First-principles data

Calculations on substitutional C on the N site next to substitutional Hf on the Al site in AlN (aluminum nitride) (charge +1, spin 1/2, about C3v symmetry, nucleus: Al with 4 N at 1.89 to 1.90 Å, 2.87 Å from the atom with the most spin) with PBEsol on HSE06 geometries yield a ²⁷Al nuclear quadrupole coupling constant (NQCC) of 1.83 MHz and a spin density integrated over the atom's Voronoi cell of 0.000 electrons.
With PBEsol on HSE06 geometries, we obtain for substitutional F on the O site next to substitutional N on the O site in corundum (Al2O3) (charge +1, spin 1/2, about C1 symmetry, nucleus: Al with 5 O at 1.87 to 1.99 Å and 1 N at 1.93 Å, 1.93 Å from the atom with the most spin) a ²⁷Al nuclear quadrupole coupling constant (NQCC) of -3.66 MHz and a spin density integrated over the atom's Voronoi cell of 0.005 electrons.